First-principles data

Ag₃AuTeSe (#8) was studied in HSE06+D3(BJ) (remark: doubtful: it includes the strain energy of another functional's geometry), where its ΔE_mix vs. P4mm Ag₄TeSe and P4mm Au₄TeSe equals -19.06 meV/atom.

Within vdW-DF3-opt1, Ag2Au2TeSe (Cmm2) (remark: doubtful: the cell and its end members may not have kept one structure) is found to have a ΔE_mix vs. P4mm Ag₄TeSe and P4mm Au₄TeSe of -31.81 meV/atom.